Computed values

Task: estimate the a collision-limit estimate on CCSD(T)//PBE0-D3(BJ) result for the gas-phase reaction Ge(OH)3 → Ge(OH)2 + OH (remark: not checked against measurements).
Answer: log10 of the upper limit to the high-pressure-limit rate constant (s⁻¹) at 200 °C -4.6, log10 of the upper limit to the high-pressure-limit rate constant (s⁻¹) at 300 °C -0.9 and log10 of the upper limit to the high-pressure-limit rate constant (s⁻¹) at 400 °C 1.7

Task: estimate the a collision-limit estimate on ωB97M(2)//PBE0-D3(BJ) result for the gas-phase reaction Ge(hmds)2 → Ge(hmds) + hmds (hmds: bis(trimethylsilyl)amido) (remark: not checked against measurements).
Answer: log10 of the upper limit to the high-pressure-limit rate constant (s⁻¹) at 200 °C -16.5, log10 of the upper limit to the high-pressure-limit rate constant (s⁻¹) at 300 °C -9.7 and log10 of the upper limit to the high-pressure-limit rate constant (s⁻¹) at 400 °C -4.9

Task: estimate the a collision-limit estimate on CCSD(T)//PBE0-D3(BJ) result for the gas-phase reaction CuCl(C2H4) → CuCl + C2H4 (remark: not checked against measurements).
Answer: log10 of the upper limit to the high-pressure-limit rate constant (s⁻¹) at 200 °C -2.3, log10 of the upper limit to the high-pressure-limit rate constant (s⁻¹) at 300 °C 1.1 and log10 of the upper limit to the high-pressure-limit rate constant (s⁻¹) at 400 °C 3.5

Task: estimate the a collision-limit estimate on PBE0-D3(BJ) result for the gas-phase reaction PbF3 → PbF2 + F (remark: not checked against measurements).
Answer: log10 of the upper limit to the high-pressure-limit rate constant (s⁻¹) at 200 °C 0.2, log10 of the upper limit to the high-pressure-limit rate constant (s⁻¹) at 300 °C 3.0 and log10 of the upper limit to the high-pressure-limit rate constant (s⁻¹) at 400 °C 5.0